Calculated properties

Task: estimate the Boltzmann transport at a constant relaxation time (r²SCAN's bands fitted to HSE06's, with spin-orbit coupling) result for ThOTe [P4/nmm] (temperature: 600, bands: hse06, doping: 20).
Answer: n-type Seebeck coefficient S (CRTA, n = 10²⁰ cm⁻³, T = 600 K) -104 μV/K, transport effective mass of electrons for n = 10²⁰ cm⁻³ at 600 K 0.37 m_0, N_v*K* for electrons (n = 10²⁰ cm⁻³, T = 600 K) 1.1, peak thermoelectric power factor (PF) for electrons at 600 K with a constant relaxation time of 10 fs 8.4 μW/(cm K²), best-axis power factor S²σ at optimal electron doping at 600 K for a relaxation time of 10 fs 11.0 μW/(cm K²) and n-type power factor anisotropy at 600 K (best-axis peak over worst-axis value at the same doping) 3.3

Task: estimate the Boltzmann transport at a constant relaxation time (r²SCAN's bands fitted to HSE06's, with spin-orbit coupling) result for ordered MgTe₀.₈S₀.₂ [I-4] (temperature: 600, bands: hse06, doping: 20).
Answer: n-type Seebeck coefficient S (CRTA, n = 10²⁰ cm⁻³, T = 600 K) -126 μV/K, transport effective mass of electrons for n = 10²⁰ cm⁻³ at 600 K 0.29 m_0, N_v*K* for electrons (n = 10²⁰ cm⁻³, T = 600 K) 2.4, peak thermoelectric power factor (PF) for electrons at 600 K with a constant relaxation time of 10 fs 19.7 μW/(cm K²), best-axis power factor S²σ at optimal electron doping at 600 K for a relaxation time of 10 fs 20.0 μW/(cm K²) and n-type power factor anisotropy at 600 K (best-axis peak over worst-axis value at the same doping) 1.0